InGa2AlO6 in R3, Cd substituting for In, 1 in 4 by PBE => net μ_spin per cell 1 μB, largest local spin magnetic moment μ_spin 0.111 μB
W, substitutional Mo, 1 in 32 by BLYP (remark: doubtful: it includes the strain energy of another functional's geometry) => substitution energy E_sub 0.1 eV
B33 ZrNi in Cmcm, (001) surface, 6.0 Å film by PBEsol => DOS within ~0.2 eV of E_F 1.055 states/eV per atom
tetragonal lithium gallium oxide (LiGaO2) in P4/mmm, (110) surface plane, 4.2 Å film by RPBE+D3 (remark: doubtful: it includes the strain energy of another functional's geometry) => specific surface energy 0.5 J/m²